formula, space group, system, functional, remark, highest zone-center phonon frequency [cm⁻¹]
Hf3PdNi2, "P4/mmm, no. 123", -, MACE-MPA-0 (machine-learned potential), without LO-TO splitting, 126
Mg3Be2Se4Te, Imm2, -, PET-OMAD-S (machine-learned potential), without LO-TO splitting, 499
Rb2TaBr6, Fm-3m, -, DFT (PBEsol), without LO-TO splitting, 211
WMo2SnSe8, "P3m1, no. 156", -, r2SCAN+D3(BJ), without LO-TO splitting, 344
CoPd5C2, C2, -, MACE-MPA-0 (machine-learned potential), without LO-TO splitting, 442
LuPt3Ge, P4mm, -, DFT (PBEsol), without LO-TO splitting, 300
Nb6Sn2As, "P-62m, no. 189", -, PET-MAD-S 1.6 (machine-learned potential), without LO-TO splitting, 299
C2H8FN4O4P, "Cc, no. 9", at 3 GPa, PET-MAD-S 1.6+D3(BJ) (machine-learned potential), without LO-TO splitting, 3641
Ti3Ru5, P4/mmm, -, DFT (PBEsol), without LO-TO splitting, 348
C12H20CoN2O12, "C2/m, no. 12", -, r2SCAN+rVV10, without LO-TO splitting, 3541
Lu6CN2, "C2/m, no. 12", -, DFT (PBEsol), without LO-TO splitting, 501
C10H8BrNO2S, "P-1, no. 2", -, rVV10, without LO-TO splitting, 3148
Mg2CoAl, "P63/mmc, no. 194", -, HISS, without LO-TO splitting, 360
AlB2-type HfB2, "P6/mmm, no. 191", -, CHGNet 0.3.0 (machine-learned potential), without LO-TO splitting, 768
Cd2Sn2SiO8, "C2/m, no. 12", -, MACE-MPA-0 (machine-learned potential), without LO-TO splitting, 805
Au3PO4, "I-42m, no. 121", -, SevenNet-0 (machine-learned potential), without LO-TO splitting, 877
ZrCu4Mg, "F-43m, no. 216", -, DFT (PBEsol), without LO-TO splitting, 314
Si4Ge3Sn, Pmm2, +3% biaxial strain in the (010) plane, DFT (PBEsol), without LO-TO splitting, 386
WAlGe, "I4mm, no. 107", -, HSE06 hybrid DFT, without LO-TO splitting, 350
Ta2Mo5, "I4/mmm, no. 139", -, EAM (force field), without LO-TO splitting, 233
Tl2LiAgBr2Cl2, "Pmm2, no. 25", -, DFT (PBEsol), without LO-TO splitting, 253
Ca4NiSe5, "R-3m, no. 166", -, MACE-MPA-0 (machine-learned potential), without LO-TO splitting, 257
ZrCoNi2Al4, "P4/mmm, no. 123", -, PET-OMat-S (machine-learned potential), without LO-TO splitting, 358
CsGeN, P4/nmm, -, PET-MAD-S 1.6+D3(BJ) (machine-learned potential), without LO-TO splitting, 979